{"compound": "alpha-quartz SiO₂", "system": "Ge_Si-B_Si complex, charge +1, spin 1, about C1 symmetry, nucleus: O with 1 B at 1.45 Å and 1 Si at 1.68 Å, 2.36 Å from the atom with the most spin", "method": "hybrid DFT (HSE06)", "remark": "HSE06, which gave the structure, may spread the hole too far", "smallest-magnitude principal value of the ¹⁷O hyperfine tensor [MHz]": 22.0, "oxygen-17 hyperfine interaction tensor eigenvalue with the middle absolute value [MHz]": 23.1, "largest-magnitude principal value of the ¹⁷O hyperfine tensor [MHz]": -103, "core spin-polarisation contribution to A_iso(¹⁷O) [MHz]": 35.9}
{"compound": "α-Al₂O₃", "system": "Hᵢ-v_Al complex, charge 0, spin 1, about C1 symmetry, nucleus: O with 3 Al at 1.87 to 1.99 Å, with the most spin", "method": "hybrid DFT (HSE06)", "remark": "the ground state is unsure", "smallest-magnitude principal value of the ¹⁷O hyperfine tensor [MHz]": 35.6, "oxygen-17 hyperfine interaction tensor eigenvalue with the middle absolute value [MHz]": 35.7, "largest-magnitude principal value of the ¹⁷O hyperfine tensor [MHz]": -151, "core spin-polarisation contribution to A_iso(¹⁷O) [MHz]": 52.0}
{"compound": "monoclinic HfO2", "space_group": "P21/c", "system": "As on Hf's site, charge 0, spin 1/2, about C1 symmetry, nucleus: O with 3 Hf at 2.12 to 2.19 Å, 2.46 Å from the atom with the most spin", "method": "hybrid DFT (HSE06)", "remark": "this charge is never the stable one", "smallest-magnitude principal value of the ¹⁷O hyperfine tensor [MHz]": -40.1, "oxygen-17 hyperfine interaction tensor eigenvalue with the middle absolute value [MHz]": -40.3, "largest-magnitude principal value of the ¹⁷O hyperfine tensor [MHz]": -103, "core spin-polarisation contribution to A_iso(¹⁷O) [MHz]": 17.2}
{"compound": "wurtzite ZnO", "space_group": "P63mc", "system": "vacancy of O next to a vacancy of O, charge +1, spin 1/2, about C1 symmetry, nucleus: O with 4 Zn at 1.93 to 2.00 Å, 3.8 Å from the atom with the most spin", "method": "hybrid DFT (HSE06)", "remark": "this charge is never the stable one", "smallest-magnitude principal value of the ¹⁷O hyperfine tensor [MHz]": -14.5, "oxygen-17 hyperfine interaction tensor eigenvalue with the middle absolute value [MHz]": -14.6, "largest-magnitude principal value of the ¹⁷O hyperfine tensor [MHz]": -25.1, "core spin-polarisation contribution to A_iso(¹⁷O) [MHz]": 2.58}
{"compound": "cubic In₂O₃", "system": "v_In-F_O complex, charge -1, spin 1/2, on the In site with 6 O at a mean 2.19 Å, about C1 symmetry, nucleus: O with 3 In at 2.17 to 2.28 Å, with the most spin", "method": "hybrid DFT (HSE06)", "remark": "this charge is never the stable one", "smallest-magnitude principal value of the ¹⁷O hyperfine tensor [MHz]": 79.8, "oxygen-17 hyperfine interaction tensor eigenvalue with the middle absolute value [MHz]": 80.2, "largest-magnitude principal value of the ¹⁷O hyperfine tensor [MHz]": -315, "core spin-polarisation contribution to A_iso(¹⁷O) [MHz]": 114}
{"compound": "InGaZnO₄", "space_group": "P2/m, #10", "system": "Fᵢ-Fᵢ complex, Ga and Zn ordered in rows, charge -1, spin 1/2, about Cs symmetry, nucleus: O with 1 Ga at 1.97 Å and 3 In at 2.15 to 2.24 Å, 2.48 Å from the atom with the most spin, mean of 2 alike", "method": "hybrid DFT (HSE06)", "remark": "this charge is never the stable one", "smallest-magnitude principal value of the ¹⁷O hyperfine tensor [MHz]": -2.06, "oxygen-17 hyperfine interaction tensor eigenvalue with the middle absolute value [MHz]": -2.17, "largest-magnitude principal value of the ¹⁷O hyperfine tensor [MHz]": -24.5, "core spin-polarisation contribution to A_iso(¹⁷O) [MHz]": 6.01}
{"compound": "anatase (TiO₂)", "system": "Cu_Ti, charge -1, spin 1, about D2d symmetry, nucleus: O with 2 Ti at 1.88 to 1.94 Å and 1 Cu at 1.96 Å, 1.96 Å from the atom with the most spin, mean of 4 alike", "method": "hybrid DFT (HSE06)", "smallest-magnitude principal value of the ¹⁷O hyperfine tensor [MHz]": -24.6, "oxygen-17 hyperfine interaction tensor eigenvalue with the middle absolute value [MHz]": -25.1, "largest-magnitude principal value of the ¹⁷O hyperfine tensor [MHz]": -55.0, "core spin-polarisation contribution to A_iso(¹⁷O) [MHz]": 8.06}
{"compound": "beta-Ga₂O₃", "space_group": "C2/m, #12", "system": "v_O, charge +1, spin 1/2, on the O site with 3 Ga at a mean 1.91 Å, about Cs symmetry, nucleus: O with 3 Ga at 1.84 to 1.96 Å, 3.55 Å from the atom with the most spin, mean of 2 alike", "method": "hybrid DFT (HSE06)", "remark": "this charge is never the stable one", "smallest-magnitude principal value of the ¹⁷O hyperfine tensor [MHz]": -9.35, "oxygen-17 hyperfine interaction tensor eigenvalue with the middle absolute value [MHz]": -9.44, "largest-magnitude principal value of the ¹⁷O hyperfine tensor [MHz]": -15.1, "core spin-polarisation contribution to A_iso(¹⁷O) [MHz]": 1.17}